First-principles data

Q: What does RPBE give for interstitial O at the Σ17 (1 5̄ 5)/(7̄ 1̄ 1) asymmetric grain boundary (61.9°) in fluorite CoSi₂ (number 3 of 77 candidate sites, most stable first, ranked by a machine-learned force field, solute areal density 0.99 nm⁻²) (remark: not checked against measurements; may depend on the cell's size)?
A: The segregation energy (segregated site minus most favorable site in bulk CoSi₂) is -1.37 eV.